At the DFT-LDA level, Ga₄P₃N (Amm2, No. 38) shows a volume per atom of 17.3 Å^3/atom.
At the rev-vdW-DF2 level, Pb2Si3Ge5 (I-4m2) shows a compression modulus of 52 GPa.
At the SevenNet-0+D3(BJ) (machine-learned potential) level, cubic spinel cadmium indate shows an E_f of -1.55 eV atom⁻¹.
At the DFT (PBEsol) level, Co₂PCl (P3m1, No. 156) shows a volume per atom of 14.0 Å^3/atom.
At the PBE+D3(BJ) level, tungsten trisulfide (WS₃) (P4/ncc, No. 130) shows a density of 4.965 g/cm^3, an average nearest-neighbour interatomic distance of 2.198 Å, a cell parameter a of 5.819 Å, a c of 11.06 Å and a shortest W–X distance (X any atom) of 2.119 Å.
At the SevenNet-l3i5 (machine-learned potential) level, Al₃Ga₂InP₆ (Cm, No. 8) shows an E_f of -0.50 eV atom⁻¹.
At the DFT (PBEsol) level, Zn₂Pb₂S₃Se (P3m1, No. 156) shows a hole effective mass (harmonic mean over directions) of 0.402 m_0.
According to PET-OMAD-S (machine-learned potential), Ga₂CaAs₂ (R3̄m, No. 166) (-2% uniaxial deformation along [112̄0]) has a lowest zone-centre optic mode frequency (negative when imaginary) of 71.64 1/cm.
At the PET-OMAD-S (machine-learned potential) level, InGaAsN (R3m, No. 160) shows a compression modulus of 74 GPa.
At the PET-OMat-S (machine-learned potential) level, Mg3Ag2Te4 (P-43m) shows a lowest zone-centre optic mode frequency (negative when imaginary) of 12.97 1/cm.
At the DFT (PBEsol) level, AlHf₂C MAX phase (P6₃/mmc, No. 194) (remark: without LO-TO splitting) shows a top zone-centre optical mode of 618 1/cm.
According to r2SCAN meta-GGA, NiCoLi₂O₄ (I4̄m2, No. 119) (remark: doubtful) has a highest spin moment of any atom of 1.379 μB.
According to DFT-LDA, ordered PbS₀.₈Se₀.₂ (C2/m, No. 12) (-1.5% (001) biaxial strain) has an energy relative to the unstrained structure of 4.031 meV/atom and a mean in-plane stress σ_∥ (positive = tensile) of -1.718 GPa.
According to DFT (PBEsol), ordered Cd₀.₇₅Zn₀.₂₅S (P4̄3m, No. 215) has a shear modulus (VRH average) of 20.64 GPa, a Hill Young's modulus E_H of 56.03 GPa, a second-order elastic constant C11 of 81.11 GPa, a second-order elastic constant C12 of 57.39 GPa and a second-order elastic constant C44 of 29.91 GPa.
According to PBE+D3(BJ), Cd2Hg2Cl3I5 (Pmm2) (+3% biaxial strain in the (001) plane, other dimensions held) has an average nearest-neighbour interatomic distance of 2.725 Å, a smallest first-neighbour distance of cadmium of 2.543 Å and a maximum distance from Cd to its first-shell neighbors of 2.837 Å.
According to DFT-LDA, W₃NbS₈ (Pmm2, No. 25) has a DOS near E_F (about ±0.4 eV) of 0.230 states/eV per atom.